Calculated properties

Compound	Space group	Case	Method	Remark	Result
Cd₅FeY	P4/mmm	-1.6% biaxial strain in the (110) plane	DFT-r2SCAN	not the ground state	electronic density of states near the Fermi level (within about 0.4 eV) 0.593 states/eV per atom; maximum atom-resolved spin moment 2.846 Bohr magnetons
Mg₅S₃Se₂	Cm	-	DFT-PBEsol	-	effective mass of electrons 0.22 m_e
Hg₂CdMgSe₄	P3m1	-2% biaxial strain in the (0001) plane	DFT-r2SCAN	-	energy relative to the unstrained structure 6.134 meV atom⁻¹; average in-plane stress (tensile positive) -1.674 GPa
H₄CrO₂I₂	Pmna	at 2.5 GPa	DFT-HSE06	-	maximum atom-resolved spin moment 3.692 Bohr magnetons; median ħω of optical transitions 9.271 eV
Ag₃RbBr₆	Cmmm	-	DFT-PBEsol	-	calculated bandgap 0.0 eV
AlHf₃	Pm3̄n	-	HISS	doubtful: the average over energy may be far from the value at the Fermi level itself, and can even change the other way	electronic density of states near the Fermi level (within about 0.2 eV) 0.817 states/eV per atom
CuFeBi	P4/nmm	+1.6% uniaxial strain along [001]	PBEsol+SOC	-	calculated bandgap 0.0 eV
CoZnS₂	P4̄m2	-	rVV10	-	ΔH_f -0.4 eV per atom